Simulation summary

In experiments on CsMnBr3 (P63/mmc), the ordered moment is 3.5 μB (CsNiCl3 type, for Mn, 4.5 K). CsMnBr3 (cesium manganese bromide) [#194] was studied in WC (remark: not the ground state), where its largest spin moment on one atom equals 4.499 μB.
CoNi2(0 0 1) surface [#141] (slab thickness = 15.5 Å) was studied in r2SCAN, where its work function equals 4.65 eV.
Within rVV10, ordered SnTe0.25S1.75 [#156] is found to have a volume of 25.0 Å³ per atom.
ordered ScIn2Te2.5S1.5 [#6] was studied in rev-vdW-DF2, where its density of states within about 0.4 eV of the Fermi level equals 0.300 states/eV per atom.
Within r2SCAN, Sr2Ir3CuGa4 [#115] is found to have a density of states within about 0.4 eV of the Fermi level of 0.433 states/eV per atom.
The (001) surface of rock-salt SrS [Fm-3m] (17.9 Å film) was studied in AM05 (remark: doubtful: it includes the strain energy of another functional's geometry), where its surface energy equals 0.43 J/m².
Within HSE06, a (1 1 0) slab of ZnTiO3 (zinc metatitanate) [#36] (slab thickness = 11.8 Å) is found to have an ionization energy of 8.08 eV.
Within r2SCAN, Ir5Co [#6] is found to have a density of states within about 0.4 eV of the Fermi level of 1.080 states/eV per atom, a spin polarisation near the Fermi level of 1.60 % and a largest spin moment on one atom of 2.030 μB.
Within SOGGA, α-vanadium(V) oxide is found to have a hole mass (harmonic mean over directions) of 3.857 m_e.
Within Stillinger-Weber (force field), CdZn4SeS3Te [C2] is found to have a shear modulus (Hill average) of 31.29 GPa, a Young's modulus (Hill average) of 83.01 GPa, a highest zone-centre vibration of the computed cell of 437.0 cm⁻¹, an energy of mixing from CdZn4Se4Te and CdZn4S4Te in the Imm2 structure of 6.401 meV/atom, a Poisson's ratio (Hill average) of 0.326 and a longitudinal speed of sound in a polycrystal of 5.004 km/s.
Within r²SCAN+rVV10, Co substituting for Ag in AgInSe2 [R-3m] (1 in 7) is found to have a substitution energy of 1.29 eV.
Se(i)⁰ in Co4AgSe8 [#119] (26 atoms per supercell) was studied in LDA, where its density of states within about 0.4 eV of the Fermi level equals 0.592 states/eV per atom.
Within PET-OMat-S (machine-learned potential), La2Ni2Ga [#15] (remark: without LO-TO splitting) is found to have a highest zone-center phonon of 168 cm⁻¹.
In the lab, undoped Mg3V2O8 (Cmce) shows an optical gap of 3.85 eV (fundamental absorption boundary, optical absorption). Co substituting for Mg (site 1 of 2) in Mg3V2O8 [Cmce] (1 in 6) was studied in HSE06, where its calculated widest gap near the Fermi level equals 3.994 eV, its calculated gap between filled and empty levels equals 3.994 eV, its net spin moment of the cell equals 3 μB and its largest spin moment on one atom equals 2.680 μB.
Ti3C2N(0 1 0) surface [#71] (slab thickness = 4.3 Å) was studied in r2SCAN, where its work function equals 3.32 eV.
Within r2SCAN, V(Mo)⁰ in alpha-molybdenum diboride (24-atom supercell, Mo-rich conditions) is found to have a formation energy of -0.10 eV.